HSE06 on r2SCAN geometries gives a Ga atom (bonded to 4 O; 3.98 Å from the defect) at an O vacancy holding one H (charge -1; as H on metal; the missing O was bonded to 1 Ga and 3 Zn; nearest metals Zn at 2.0 Å, Ga at 2.2 Å, Zn at 2.5 Å, Zn at 2.5 Å and Zn at 2.7 Å) in amorphous InGaZnO4 of low density (5.53 g/cm³) (remark: such values missed their lab check; a learned potential made the glass; it may ionize in a larger cell; metals trap two of the electrons, and in HSE06 such forms are almost never as stable as charge +1) a ⁷¹Ga QCC (C_Q) of 25.5 MHz.